{"compound": "tetragonal HfAgZn intermetallic", "space_group": "No. 107", "system": "(100) surface plane, 7.6 Å film", "method": "PET-OMAD-S (machine-learned potential)", "surface energy γ [J/m2]": 1.8}
{"compound": "monoclinic MoIr5 intermetallic", "space_group": "No. 12", "system": "(010) surface plane, 3.8 Å film", "method": "HSE12+SOC", "remark": "doubtful: it includes the strain energy of another functional's geometry", "surface energy γ [J/m2]": 3.4}
{"compound": "monoclinic BiAs3S6", "space_group": "No. 11", "system": "isolated sheet, 1 layer", "method": "optB86b-vdW", "electron affinity (EA) [eV]": 4.6}
{"compound": "rhombohedral titanium rhodium nickel antimonide Ti2RhNiSb2", "space_group": "No. 160", "system": "substitutional gallium on the antimony site (next to 3 Ni, 1 Rh and 6 Ti), 1 in 8", "method": "TASK", "density of states N(E) averaged over approximately EF ± 0.4 eV [states/eV per atom]": 0.660}
{"compound": "monoclinic dilanthanum triselenide", "space_group": "No. 11", "system": "(100) surface plane, 8.2 Å film", "method": "DFT-PBEsol", "electron affinity (EA) [eV]": 3.9}
{"compound": "monoclinic barium thorium copper selenide Ba2ThCu2Se5", "space_group": "No. 12", "system": "(010) surface plane, 8.4 Å film", "method": "r2SCAN+D3(BJ)-ATM", "electron affinity (EA) [eV]": 2.9}
{"compound": "rhombohedral Zn4MgS4Te", "space_group": "No. 160", "system": "(11-20) surface plane, 3.9 Å film", "method": "OFR2", "remark": "doubtful: it includes the strain energy of another functional's geometry", "surface energy γ [J/m2]": 0.4}
{"compound": "monoclinic copper aluminum gallium bromide Cu2AlGaBr8", "space_group": "No. 5", "method": "hybrid DFT (HSE06)", "optical transition energy (median) [eV]": 9.244}
{"compound": "trigonal Ag2V3SbS6", "space_group": "No. 157", "method": "r2SCAN-L", "density of states N(E) averaged over approximately EF ± 0.4 eV [states/eV per atom]": 0.577}
{"compound": "monoclinic Sc6Sb3AsSe2", "space_group": "No. 12", "system": "neutral antimony-on-selenium antisite, 36-atom cell", "method": "DFT (r2SCAN)", "mean outward relaxation of the nearest neighbours around the defect [Å]": 0.057, "largest host-atom relaxation distance [Å]": 0.063}
{"compound": "tetragonal HfPd14Al intermetallic", "space_group": "No. 123", "system": "neutral palladium monovacancy (site 5 of 5), 32-atom cell, from the pure elements", "method": "hybrid DFT (HSE06)", "remark": "doubtful: it includes the strain energy of another functional's geometry", "ΔEf [eV]": 1.5}
{"compound": "CoPt3Ni3", "space_group": "R3m", "method": "DFT-PBEsol", "volume [A^3/atom]": 13}